First-principles data

Task: estimate the PBEsol+SOC result for Fe3Ge in Pm-3m, No. 221 (-1% uniaxial strain along [001]).
Answer: magnetic moment 1.56 μB per atom
Experimentally, unstrained Fe3Ge (cubic L1_2 (ε1), Pm-3m) has a saturation moment per atom of 1.65 μB (0 K).